According to binary-encounter-Bethe (BEB) theory on Hartree-Fock orbitals with an ωB97M-V threshold, gaseous CH2FCH2 (name: 2-fluoroethyl radical) (remark: not checked against measurements) has an electron-impact TICS at 10 eV of 0.0726 Å², an electron-impact TICS at 12 eV of 0.237 Å², an electron-impact TICS at 15 eV of 0.499 Å², an electron-impact TICS at 20 eV of 1.41 Å², an electron-impact TICS at 30 eV of 3.27 Å² and an electron-impact TICS at 50 eV of 5.12 Å².

At the binary-encounter-Bethe (BEB) theory on Hartree-Fock orbitals with an ωB97M-V threshold level, gaseous Pt(PF3) (name: (trifluorophosphine)platinum) (remark: not checked against measurements; its ionization threshold is unsure; Hartree-Fock's electronic state may differ from DFT's) shows an electron-impact TICS at 10 eV of 0.169 Å², an electron-impact TICS at 12 eV of 0.783 Å², an electron-impact TICS at 15 eV of 2.04 Å², an electron-impact TICS at 20 eV of 3.91 Å², an electron-impact TICS at 30 eV of 7.21 Å² and an electron-impact TICS at 50 eV of 10.3 Å².

At the binary-encounter-Bethe (BEB) theory on Hartree-Fock orbitals with an ωB97M-V threshold level, gaseous PdBr2 (name: palladium dibromide) (remark: not checked against measurements; Hartree-Fock's electronic state may differ from DFT's) shows an electron-impact TICS at 10 eV of 0.0354 Å², an electron-impact TICS at 12 eV of 0.782 Å², an electron-impact TICS at 15 eV of 2.68 Å², an electron-impact TICS at 20 eV of 5.79 Å², an electron-impact TICS at 30 eV of 9.54 Å² and an electron-impact TICS at 50 eV of 12.4 Å².

According to binary-encounter-Bethe (BEB) theory on Hartree-Fock orbitals with an ωB97M-V threshold, gaseous SiH3(SiMe3) (name: (trimethylsilyl)silane) (remark: not checked against measurements) has an electron-impact TICS at 10 eV of 0.0927 Å², an electron-impact TICS at 12 eV of 0.537 Å², an electron-impact TICS at 15 eV of 2.13 Å², an electron-impact TICS at 20 eV of 6.18 Å², an electron-impact TICS at 30 eV of 11.8 Å² and an electron-impact TICS at 50 eV of 15.9 Å².